Calculated properties

Crystal; Symmetry; System; Method; Result
Mg2Sn(CN2)N2; P-3m1; -; r²SCAN; "G 46 GPa; Young's modulus of elasticity 126 GPa"
TaSc3O7; Cm, no. 8; (101) surface; r²SCAN; surface energy 1.14 J m⁻²
Ni3C; R-3c, no. 167; -; r²SCAN; bulk modulus 216 GPa
Mg6Li8Rb5H8F17; Amm2, no. 38; -; r²SCAN+rVV10; heat of formation -2.48 eV atom⁻¹